{"compound": "KHg2", "space_group": "No. 74", "system": "+2.4% uniaxial strain along [100]", "method": "PBE", "near-Fermi-level density of states (DOS, window half-width ≈ 0.2 eV) [states/eV per atom]": 0.523, "strain energy per atom [meV atom⁻¹]": 0.710, "uniaxial normal stress (compression negative) [GPa]": 0.265}
{"compound": "In2NP", "space_group": "No. 187", "method": "rVV10", "density [g/cm^3]": 5.083, "average nearest-neighbor distance [Å]": 2.351, "lattice parameter a [Å]": 4.072, "cell parameter along the c axis [Å]": 6.249, "In-site bond length averaged over the 3 nearest neighbours [Å]": 2.351}